orthorhombic CuNaSe (space group Cmme, #67), (001) plane strained biaxially by +1% by HSE06 hybrid DFT => threshold energy for strong absorption (10 per micrometer) 4.038 eV, reflectance (589 nm) 15.44 %, index of refraction at 589 nm 2.295, extinction coefficient κ (λ = 589 nm) 0.000, index of refraction at 193 nm 1.976, extinction coefficient κ (λ = 193 nm) 1.557